Simulation summary

## YAuSn in P6_3mc, #186
SCAN+rVV10 results
DOS within ~0.2 eV of EF: 0.187 states/eV per atom

## SrTiPt in P4/nmm, #129, in the unit cell of SrHfPt
LDA results
DOS within ~0.2 eV of EF: 1.044 states/eV per atom

## Ti2ZrVGe2 in P-4m2, #115, biaxially strained by -1% in the (001) plane
HSEsol results
DOS within ~0.2 eV of EF: 0.644 states/eV per atom

## YNiSb in P6_3/mmc, #194, in the unit cell of YNiAs
mBEEF results
DOS within ~0.2 eV of EF: 0.480 states/eV per atom
maximum local spin moment: 0.000 μ_B

## ScRhPdCd in F-43m
r²SCAN+rVV10 results
DOS within ~0.2 eV of EF: 0.520 states/eV per atom
mean Fermi speed: 4.043 10⁵ m/s

## Sc2IrNi3 in R-3m, #166
LAK results
DOS within ~0.2 eV of EF: 0.900 states/eV per atom

## SnTe2 in P-3m1
r²SCAN+rVV10 results
DOS within ~0.2 eV of EF: 0.509 states/eV per atom

## PbPtO4 in Cmmm, #65
r²SCAN results
DOS within ~0.2 eV of EF: 0.146 states/eV per atom

## ScAlGe in I4/mmm, #139
HSE06 results
DOS within ~0.2 eV of EF: 0.319 states/eV per atom

## Mo2GeSi3 in Pmm2, #25, in the unit cell of Ti2GeSi3
PBEsol results
DOS within ~0.2 eV of EF: 0.347 states/eV per atom
polarization-averaged intraband plasma energy: 3.752 eV
mean ρ0 × λ over crystal directions: 17.12 10⁻¹⁶ Ω m²

## MgRhCu2 in P4/mmm
HSE06 results
DOS within ~0.2 eV of EF: 0.316 states/eV per atom
mean Fermi speed: 6.456 10⁵ m/s

## indium(I) sulfide in Cmcm, #63, biaxially strained by -3% in the (001) plane
PBEsol results
DOS within ~0.2 eV of EF: 0.242 states/eV per atom
average in-plane stress (tensile positive): -4.861 GPa

## Hf3Se4Te2 in C2/m, #12, biaxially strained by -4.5% in the (100) plane
optB88-vdW results
DOS within ~0.2 eV of EF: 0.184 states/eV per atom
energy relative to the unstrained structure: 24.74 meV/atom
average in-plane stress (tensile positive): -2.494 GPa

## TiTe2 in P63mc
LDA results
DOS within ~0.2 eV of EF: 0.506 states/eV per atom

## Pd5ZnAs in P4/mmm
AM05 results
DOS within ~0.2 eV of EF: 0.408 states/eV per atom

## Mn2CoGa in F-43m, #216, biaxially strained by +2.4% in the (001) plane
AM05 results
DOS within ~0.2 eV of EF: 1.204 states/eV per atom
mean Fermi speed: 1.771 10⁵ m/s
spin polarization ratio near the Fermi energy: -35.13 %
maximum local spin moment: 2.916 μ_B

## Ti2InC in R3m
HSE06 results
DOS within ~0.2 eV of EF: 0.220 states/eV per atom
mean Fermi speed: 5.922 10⁵ m/s

## TiAg2In in F-43m, on the lattice of ZrAg2In
WC results
DOS within ~0.2 eV of EF: 0.724 states/eV per atom
mean Fermi speed: 2.863 10⁵ m/s

## Ni2AuIn in P4/mmm, #123, in the unit cell of Pd2AuIn
optPBE-vdW results
DOS within ~0.2 eV of EF: 0.459 states/eV per atom
maximum local spin moment: 0.000 μ_B

## AuPd in I41/amd, on the lattice of AuCu
r²SCAN results
DOS within ~0.2 eV of EF: 0.493 states/eV per atom
mean Fermi speed: 4.996 10⁵ m/s

## Ca6Al2C in C2/m, #12, in the unit cell of Ca6Al2O
HSE06 results
DOS within ~0.2 eV of EF: 0.843 states/eV per atom

## LuAl2Si2 in P-3m1, #164, under biaxial strain of +1.6% in the (0001) plane, other dimensions fixed
r²SCAN results
DOS within ~0.2 eV of EF: 0.274 states/eV per atom
energy relative to the unstrained structure: 6.137 meV/atom
average in-plane stress (tensile positive): 3.066 GPa

## Nb2Ru in P-3m1, at 4 GPa
PBEsol results
DOS within ~0.2 eV of EF: 0.485 states/eV per atom

## Re5Ga in Cmmm, -1.5% biaxial strain in the (100) plane
PBEsol results
DOS within ~0.2 eV of EF: 0.934 states/eV per atom
energy relative to the unstrained structure: 8.960 meV/atom
average in-plane stress (tensile positive): -6.917 GPa

## Ba2LuWO6 in C2/m
MS-B86bl results
DOS within ~0.2 eV of EF: 0.310 states/eV per atom

## NiAs-type palladium monotelluride
LDA results
DOS within ~0.2 eV of EF: 0.495 states/eV per atom
mean Fermi speed: 5.971 10⁵ m/s

## Nb3Co2Al3 in P-62m, #189
r²SCAN results
DOS within ~0.2 eV of EF: 0.352 states/eV per atom
spin polarization ratio near the Fermi energy: -5.41 %
maximum local spin moment: 1.106 μ_B

## MgHfGa6 in P4/mmm, #123
optB86b-vdW results
DOS within ~0.2 eV of EF: 0.355 states/eV per atom

## Pt3Pd in Pm-3m, on the lattice of Pt3Ag
BEEF-vdW results
DOS within ~0.2 eV of EF: 2.027 states/eV per atom
polarization-averaged intraband plasma energy: 6.892 eV
mean ρ0 × λ over crystal directions: 4.643 10⁻¹⁶ Ω m²

## cubic perovskite strontium ferrate(IV), biaxially strained by -1.5% in the (110) plane
r²SCAN+rVV10 results
DOS within ~0.2 eV of EF: 0.179 states/eV per atom
spin polarization ratio near the Fermi energy: 0.33 %
maximum local spin moment: 3.253 μ_B
measured: unstrained SrFeO3 (perovskite, Pm-3m): ordered moment = 2.7 μB (for Fe, 77 K, helical spin structure)

## Ta4Mo in R-3m, #166, ε = +2.25% along [11-20], all other strain components zero
OFR2 results
DOS within ~0.2 eV of EF: 1.093 states/eV per atom
energy relative to the unstrained structure: 7.629 meV/atom
applied uniaxial stress (σ > 0 for tension): 6.539 GPa

## Cu3Au-type Cu3Pt
LAK results
DOS within ~0.2 eV of EF: 0.381 states/eV per atom
mean Fermi speed: 6.076 10⁵ m/s